First-principles data

Calculations on interstitial O in amorphous InGaZnO4 of low density (5.24 g/cm³) (at a site where it rests at charge 0 as a peroxide ion, with O bonded to In at 2.18 Å, In at 2.21 Å, and O bonded to Ga at 1.96 Å, In at 2.22 Å) with DD-PBE0 (remark: a learned potential made the glass; not checked against measurements, and a related check on crystals missed; a single hole may be bound too weakly; one site in one model; a lower form of another sort isn't counted) yield a correlation energy U of -1.19 eV.